First-principles data

| formula | symmetry | theory | remark | E_f [eV atom⁻¹] |
|---|---|---|---|---|
| FeCo₃Ni₃ | R3m | MS-B86bl | doubtful: it includes the strain energy of another functional's geometry | 0.0 |
| Pb₅SSe₂Te₂ | R3m | r2SCAN meta-GGA | - | -0.6 |